Calculated properties

Task: estimate the PBEsol on r2SCAN geometries result for Ga solute in Nb₂N (space group P-31m, No. 162) (element-rich limits at μi = μi(pure element) or where a vacancy formation energy reaches zero, other compounds neglected) (remark: the same calculation in r2SCAN missed its lab check).
Answer: equilibrium activation energy Q for diffusion via Nb vacancies in the Nb-rich limit, measured from its lowest-energy site 5.99 eV and equilibrium activation energy for diffusion by the Nb vacancy mechanism, relative to its most stable site (N-rich limit) 4.38 eV